Calculated properties

Within PBEsol ΔSCF on r2SCAN+rVV10 geometries, a surface Ge atom (bonded to 3 Ge, and to Zr of the adsorbate; 0.2 Å above the adsorbate-free surface's top heavy atom) beside the adsorbed product of the step Ge-H* + Zr(NMe2)4 → Ge-Zr(NMe2)3* + HNMe2 on Ge(100)-(2×1) with the dangling bond of every dimer atom saturated by one H (coverage 0.78 per nm²) (remark: its lab check passed, but had no case like this; a 3p hole stands in for the 3d one; the product may have lower forms) is found to have a Ge 3d5/2 binding energy (referenced to the vacuum level of the adsorbate-free surface, calibrated to one measured line) of 33.35 eV and a Ge 3d5/2 binding energy shift relative to the substrate peak of -0.35 eV.